First-principles data

With r²SCAN, we obtain for CaPt3Si2 in C2/m a C46 of 4.0 GPa.
Calculations on Ba2AgZn5 in Cmcm with r²SCAN yield a Re ε_r at 633 nm wavelength of -11 and an imaginary part of the dielectric function at 633 nm of 14.
Calculations on Zr3WFe8 in R3m with r²SCAN yield a plasma frequency ω_p of 2.72 eV, a root-mean-square Fermi velocity of 2.75 ×10⁵ m/s, a ρ_0λ product of 20.2 ×10⁻¹⁶ Ω m², a minimum plasma frequency of 2.65 eV, a maximum Drude plasma frequency of 2.75 eV and an electrical resistivity times electron mean free path (ρ·λ) for transport along the best axis of 19.4 ×10⁻¹⁶ Ω m².
With r²SCAN, we obtain for Sc2Rh2Ga3Al in Cm an imaginary part of the interband dielectric function at 3 eV of 13 and an imaginary part of the interband dielectric function at 5 eV of 8.7.
With r2SCAN+rVV10, we obtain for Rb3Pu3SbSe8 in R-3m a magnetization M of 0.93 Bohr magnetons per atom.
With r2SCAN+U, we obtain for CaLaMnSnO6 in P1 an average net Bader charge per Ca atom of 1.61 e, an average net Bader charge per La atom of 2.16 e, an average net Bader charge per Mn atom of 1.84 e, an average net Bader charge per Sn atom of 2.53 e and an average net Bader charge per O atom of -1.36 e.
Calculations on Gd(OH)2Cl in P21/m with r²SCAN yield a rigidity modulus of 26.6 GPa, a modulus of elasticity in tension of 68.7 GPa, a Poisson ratio of 0.29, a ρ of 5.19 g/cm^3, a bulk modulus under hydrostatic loading of 46.2 GPa and a universal elastic anisotropy (A_U) of 5.0.
Calculations on SrLaNi2P2 in P-3m1 with r²SCAN yield a theoretical band gap of 0.00 eV.